Computed values

1. two-Si-coordinated N dangling bond with extra F near the interface of Si$_3$N$_4$ and the polar faces of GaN, a-Si$_3$N$_4$/GaN(000-1) N-face, interface 2, 1.8 Å into the a-Si$_3$N$_4$: r²SCAN (remark: one site in one model; the site was built around H, so may be tight; a lower structure may be missing; the passivant doesn't stay bonded at the defect; the defect moves or rebonds away from this site; not checked against measurements) E$_{bind}$ of F (isolated-atom reference, positive = stable against loss of the atom), same charge -1 with and without the atom 3.49 eV, fluorine binding energy referenced to the isolated atom (Fermi energy at the center of the GaN bandgap, positive if favorable) 3.49 eV, E$_{bind}$(F) (isolated-atom reference, exothermic positive, E$_F$ = E$_{CBM}$ of GaN) 4.56 eV
2. oxygen-vacancy–fluorine complex near the interface of m-HfO$_2$(001) grown on a-SiO$_2$, 2.5 Å from interface 1 in m-HfO$_2$: HISS (remark: one site in one model; not checked against measurements) E$_{bind}$ of F (isolated-atom reference, positive = stable against loss of the atom), same charge +1 with and without the atom 6.88 eV, binding energy (positive if bound) relative to a free F atom (Fermi level at the VBM of monoclinic HfO2) 2.69 eV, binding energy (positive if bound) relative to a free F atom (Fermi level at mid-gap of monoclinic HfO2) 5.95 eV, binding energy (positive if bound) relative to a free F atom (Fermi level at the CBM of monoclinic HfO2) 3.53 eV
3. O-deficient site (V_O) with added F close to the a-Al$_2$O$_3$/a-SiO$_2$ interface, distance from interface 1 into the amorphous Al$_2$O$_3$: 2.6 Å: HISS (remark: one site in one model; not checked against measurements) E$_{bind}$ of F (isolated-atom reference, positive = stable against loss of the atom), same charge +1 with and without the atom 6.78 eV, E$_{bind}$ of F (isolated-atom reference, positive = stable against loss of the atom), same charge 0 with and without the atom 5.59 eV